r²SCAN+rVV10 run on Ag₃IBr₆ (P2₁) finished: shortest Ag–Br distance = 2.53 Å, shortest I–Br distance = 2.68 Å